Calculated properties

r2SCAN+rVV10 run on Bi₂Sn₃Se₆ (R-3m) finished: electron effective mass in the ab plane = 0.16 mₑ, c-axis electron effective mass = 1.2 mₑ